First-principles data

compound & theory & remark & energy barrier for passing through the monolayer from its lowest-energy site [eV] \\
\hline
one Hf atom on free-standing monolayer 1H-WSe2 with two neighbouring empty Se columns & HSE06+rVV10 on r2SCAN+rVV10 geometries & not checked against measurements; leaving the opening costs more; at its deepest site the atom has taken the place of one W, which it pushed off & 1.36 \\
V adatom on porous free-standing graphene lacking one six-atom ring, the 6 dangling-bond edge atoms each capped by one F & HSE06+rVV10 on r2SCAN+rVV10 geometries & not checked against measurements; leaving the opening costs more; a lower state that displaces an atom of the sheet isn't counted & 0.66 \\
one Hf adatom on free-standing 1L 1H-MoS2 with one substitutional Re (Re_Mo) & rev-vdW-DF2 on r2SCAN+rVV10 geometries & not checked against measurements; a lower state that displaces an atom of the sheet isn't counted & 2.28 \\
one tungsten atom on an unsupported 1H-phase TaS2 monolayer with one sulfur vacancy on the upper side & r2SCAN+rVV10 on rev-vdW-DF2 geometries & not checked against measurements; noisy, as this method makes the sheet falsely magnetic & 2.17 \\
one Mn atom on free-standing pristine monolayer 1H-WSe2, at 4% biaxial tension & HSE06+rVV10 on r2SCAN+rVV10 geometries & not checked against measurements; assumes that the spin changes freely & 0.92 \\